{"compound": "actinium sulfide", "space_group": "Pnma", "system": "(100) facet", "method": "HSE06, as a correction to r2SCAN", "HSE06 electron affinity [eV]": 4.24, "HSE06 ionization potential of the most stable surface [eV]": 6.37}